wz-AlGaN2 (thickness t = 10 µm, doping N = 2 × 10¹⁶ cm⁻³); PBEsol; energy relative to the constituent binaries: 7.9 meV per atom